Computed values

- Tl2ZnF4 (space group I4/mmm): PET-MAD-S 1.6 (machine-learned potential) elastic constant C11 75.73 GPa, elastic constant C12 30.80 GPa, elastic constant C13 28.98 GPa, elastic constant C33 62.53 GPa, elastic constant C44 -0.57 GPa